Within ωB97M-V/SMD//B3LYP-D4, the Ge–H bond-breaking reaction of SiGe with HF in aqueous media (cluster model: GeH(SiH$_{3}$)(OH)–H) (3 further explicit waters, etchant at 1 mol/L, associative path) (remark: this method missed its lab check; ωB97M-V's barriers for Ge and SiGe are far above those from measured etch rates) is found to have a maximum Gibbs energy rise from the reactants or any minimum to a later transition state at 25 °C of 128.1 kJ mol⁻¹, a log10 of the Eyring rate constant per bond (s⁻¹) at 25 °C and 1 M etchant of -9.7 and a log_10 of the second-order transition-state theory rate constant per bond in M⁻¹ s⁻¹ (25 °C, dilute limit) of -9.7. Within ωB97M-V/SMD//B3LYP-D4, the reaction in which H$_{2}$O$_{2}$ oxidizes the Si-Si bond of the silicon model cluster Si(OH)$_{3}$-SiH$_{3}$ in water (1 further explicit water, etchant at 1 mol/L, an alternative to the lowest path found, one-step oxidation) (remark: this method missed its lab check; probably too high, as this functional overestimates saddles with a long O-O bond) is found to have a maximum Gibbs energy rise from the reactants or any minimum to a later transition state at 25 °C of 138.2 kJ mol⁻¹. the aqueous cleavage of the Si-Si bond of Si(SiH3)2(OH)-SiH3 (a cluster model of silicon) by F⁻ (1 further explicit water, etchant at 1 mol/L, associative path) was studied in r2SCAN-D4/SMD//B3LYP-D4 (remark: this method missed its lab check; B3LYP-D4 and ωB97M-V disagree, so the saddle may be misplaced; with so few waters the separated reactants lie too high, so the etchant seems too reactive), where its maximum Gibbs energy rise from the reactants or any minimum to a later transition state at 25 °C equals 39.1 kJ mol⁻¹ and its log10 of the Eyring rate constant per bond (s⁻¹) at 25 °C and 1 M etchant equals 5.9. aqueous-phase H$_{3}$PO$_{4}$ attack cleaving the Hf–N linkage of the Hf(OH)$_{3}$-NHHf(OH)$_{3}$ cluster representing an oxidized hafnium nitride surface (3 further explicit waters, etchant at 1 mol/L, an alternative to the lowest path found, a path on which the metal first binds the new group) was studied in r2SCAN-D4/SMD//B3LYP-D4 (remark: this method missed its lab check; rough, as a constrained structure stands in for a saddle; the metal has fewer neighbors than in many solids, so may react far more easily than its film; the metal may hold too few waters; ωB97M-V's barriers on metals are below measured ones; forms with a further bridge, which can be much lower, were left out), where its maximum Gibbs energy rise from the reactants or any minimum to a later transition state at 25 °C equals 65.5 kJ mol⁻¹. Within ωB97M-V/C-PCM//B3LYP-D4, Si–Si scission by aqueous HF/H$_{3}$O⁺ in Si(SiH$_{3}$)F$_{2}$-SiH$_{3}$ (Si cluster model) (3 further explicit waters, etchant at 1 mol/L, its parts already together, an alternative to the lowest path found, direct path with no adduct) (remark: this method missed its lab check) is found to have a maximum Gibbs energy rise from the reactants or any minimum to a later transition state at 25 °C of 139.1 kJ mol⁻¹. Within ωB97M-V/C-PCM//B3LYP-D4, H$_{2}$SO$_{4}$-promoted Si–N hydrolysis of the silicon nitride model cluster Si(NH$_{2}$)$_{3}$-N(SiH$_{3}$)$_{2}$ in water (3 further explicit waters, etchant at 1 mol/L, its parts already together, associative path) (remark: this method missed its lab check; probably overstates the barrier, as another protonated group would leave first; ωB97M-V's Si-N barriers are far below those from measured etch rates) is found to have a ΔG‡ at 25 °C (maximum rise in G from the reactants or any prior on- or off-path minimum) of 98.5 kJ mol⁻¹ and a log10 k (Eyring, per bond, k in s⁻¹, 25 °C, 1 M preassociated etchant) of -4.5. Si–O bond cleavage in Si(OH)$_{3}$-OSi(OH)$_{3}$ (a cluster model of SiO$_{2}$) by NH$_{3}$ in aqueous solution (3 further explicit waters, etchant at 1 mol/L, associative path) was studied in ωB97M-V/SMD//B3LYP-D4 (remark: this method missed its lab check), where its maximum Gibbs energy rise from the reactants or any minimum to a later transition state at 25 °C equals 100.2 kJ mol⁻¹, its log10 of the Eyring rate constant per bond (s⁻¹) at 25 °C and 1 M etchant equals -4.8 and its log_10 of the second-order transition-state theory rate constant per bond in M⁻¹ s⁻¹ (25 °C, dilute limit) equals -4.8. Ge-O bond breaking by acid hydrolysis (H$_{3}$O⁺, aqueous) in the GeCl(OH)$_{2}$-OGeH$_{3}$ cluster model of GeO$_{2}$ (3 further explicit waters, etchant at 1 mol/L, an alternative to the lowest path found, associative path) was studied in PBE0-D3(BJ)/SMD//B3LYP-D4 (remark: this method missed its lab check), where its maximum Gibbs energy rise from the reactants or any minimum to a later transition state at 25 °C equals 58.4 kJ mol⁻¹. Within LC-ωPBE-D3(BJ)/SMD//B3LYP-D4, the aqueous oxidation of the Si-Si bond of SiF-Si under the dimer of a nine-atom cage cut from Si(100) and capped with H (a cluster model of silicon) by peracetic acid (3 further explicit waters, etchant at 1 mol/L, multistep oxidation) (remark: this method missed its lab check) is found to have a maximum Gibbs energy rise from the reactants or any minimum to a later transition state at 25 °C of 86.4 kJ mol⁻¹ and a log10 of the Eyring rate constant per bond (s⁻¹) at 25 °C and 1 M etchant of -2.3. Within ωB97M-V/SMD//B3LYP-D4, the aqueous cleavage of the Si-O bond of Si(OSiH3)(OH)2-OSiH3 (a cluster model of SiO2) by water (helped by H2PO4⁻) (3 further explicit waters, etchant at 1 mol/L, associative path) (remark: this method missed its lab check) is found to have a maximum Gibbs energy rise from the reactants or any minimum to a later transition state at 25 °C of 61.5 kJ mol⁻¹, a log10 of the Eyring rate constant per bond (s⁻¹) at 25 °C and 1 M etchant of 2.0 and a log_10 of the second-order transition-state theory rate constant per bond in M⁻¹ s⁻¹ (25 °C, dilute limit) of 2.0. Within PBE0-D3(BJ)/SMD//B3LYP-D4, the wet-etch step in which aqueous HF breaks the Si-N bond of SiH$_{2}$(NH$_{2}$)-NHSiH$_{3}$ (a cluster representing high-hydrogen-content nitride or polysilazane) (3 further explicit waters, etchant at 1 mol/L, a second alternative to the lowest path found, associative path) (remark: this method missed its lab check; ωB97M-V's Si-N barriers are far below those from measured etch rates) is found to have a maximum Gibbs energy rise from the reactants or any minimum to a later transition state at 25 °C of 74.4 kJ mol⁻¹. Within ωB97M-V/SMD//B3LYP-D4, H$_{3}$PO$_{4}$-mediated hydrolytic cleavage of the Si–Si bond of the silicon model cluster Si(SiH$_{3}$)$_{2}$(OH)-SiH$_{3}$ in water (3 further explicit waters, etchant at 1 mol/L, an alternative to the lowest path found, associative path) (remark: this method missed its lab check; a structure keeps a stray imaginary mode) is found to have a maximum Gibbs energy rise from the reactants or any minimum to a later transition state at 25 °C of 125.2 kJ mol⁻¹.